Simulation summary

CdPd7Si4 (Cm), far pair | r2SCAN meta-GGA (remark: doubtful: the cells may differ in a second way, such as a distortion that only some of them made, so their differences needn't come from the stated change) | electronic density of states near the Fermi level (within about 0.4 eV): 0.295 states/eV per atom | E_int of the pair (< 0 for attraction): -1.009 eV